DFT results

Formula	System	Method	Remark	Result
InGaZnO$_{4}$ (amorphous, 6.9 surface OH per nm²)	surface In atom (bonded to 5 O; 1.4 Å below the surface's top heavy atom)	HSE06 ΔSCF on r2SCAN+rVV10 geometries	its lab check passed, but had no case like this; one small patch, and a learned potential made the glass; the surface is metastable, as it has a lower form; its calibration, in a metal, may not carry over	In 3d5/2 BE (vs. E$_{vac}$, one-point calibration to experiment) 449.78 eV
a-SiO$_{2}$ with an OH site density of 4.1 sites/nm²	reaction O-H* + MoCl5 → O-MoCl4* + HCl at a full inhibitor layer of (dimethylamino)trimethylsilane (bound by SiMe3(NMe2) + H* → SiC3H9* + C2H7N; 2.8 per nm²), 1.45 nm² supercell	rev-vdW-DF2//r2SCAN+rVV10	not checked against measurements; an unconfirmed saddle; one patch of a glass that a learned potential made; the slab has a lower form	transition-state energy relative to the separated reactants 1.91 eV; activation energy from the adsorbed state 2.42 eV; ΔE$_{TS}$ = E$_{TS}$(with inhibitor) − E$_{TS}$(without inhibitor), best site on each surface 2.22 eV